formula & space group & method & remark & result \\
\hline
InMoO & P-3 & r²SCAN & - & average volume per atom 16.7 Å³/atom \\
NdTa$_{2}$Zr$_{3}$ & P2$_{1}$/m & r²SCAN & - & mass density 9.17 g/cm^3; E$_{compound}$ − E$_{competing}$ phases 78 meV per atom; density of states at the Fermi level 1.09 per eV per atom \\
BaCdPF & R-3m & r²SCAN & - & average volume per atom 23.5 Å³/atom \\
antiperovskite AlNSc$_{3}$ & - & SCAN & - & average volume per atom 17.0 Å³/atom \\
MoO$_{4}$Sb & P-42$_{1}$m & HSE06 & - & average volume per atom 13.3 Å³/atom \\
CoCu$_{2}$O$_{5}$Sc & Pna2$_{1}$ & r2SCAN+U & - & maximum atomic magnetic moment μ$_{max}$ 0.64 Bohr magnetons; magnetisation μ$_{0M}$ 0.25 T; lowest energy among non-FM spin configurations, referenced to FM 1 meV per magnetic atom \\
Al$_{5}$N$_{3}$O$_{3}$ & Pmm2 & HSE06 & - & calculated direct band gap 5.18 eV \\
BaFe$_{3}$O$_{6}$Rb & C222$_{1}$ & r²SCAN & - & calculated VBM–CBM gap 2.47 eV \\
BrH$_{4}$Mn$_{2}$Rh & P-4m2 & r2SCAN+rVV10 & - & net spin moment 0.00 Bohr magnetons per atom \\
BiInSe$_{5}$W & Pca2$_{1}$ & r2SCAN+rVV10 & the magnetic order is undecided & net spin moment 0.25 Bohr magnetons per atom \\
AuCo$_{3}$O$_{6}$ & P-1 & r2SCAN+U & the magnetic order is undecided & maximum atomic magnetic moment μ$_{max}$ 0.10 Bohr magnetons; magnetisation μ$_{0M}$ 0.01 T; magnitude of the spin polarisation P at the Fermi energy 63 % \\
GaVO3 & R-3 & r2SCAN+U & - & ΔE$_{f}$ -2.32 eV atom⁻¹ \\